{"formula": "zinc-blende InP", "sg": "F-43m", "case": "Y on In's site, in its lowest form at each charge", "xc": "HSE06", "change in formation energy at a hydrostatic volume change of -1.5% (charge 0) [meV]": 74, "change in formation energy at a hydrostatic volume change of +1.5% (charge 0) [meV]": -71, "change in formation energy at -2% biaxial strain in the (001) plane (charge 0) [meV]": 77, "change in formation energy at +2% biaxial strain in the (001) plane (charge 0) [meV]": -101, "change in formation energy at -1% strain under uniaxial stress along [110] (charge 0) [meV]": 20, "change in formation energy at +1% strain under uniaxial stress along [110] (charge 0) [meV]": -24}
{"formula": "diamond-cubic germanium", "sg": "Fd-3m, #227", "case": "complex formed by substitutional sulfur and substitutional carbon (S_Ge–C_Ge), most favourable atomic arrangement for each defect charge", "xc": "HSE06", "change in formation energy at a hydrostatic volume change of -1.5% (charge 0) [meV]": -128, "change in formation energy at a hydrostatic volume change of +1.5% (charge 0) [meV]": 118, "change in formation energy at -2% biaxial strain in the (001) plane in the most favourable orientation (charge 0) [meV]": -256, "change in formation energy at +2% biaxial strain in the (001) plane in the most favourable orientation (charge 0) [meV]": 175, "change in formation energy at -1% strain under uniaxial stress along [110] in the most favourable orientation (charge 0) [meV]": -126, "change in formation energy at +1% strain under uniaxial stress along [110] in the most favourable orientation (charge 0) [meV]": -21}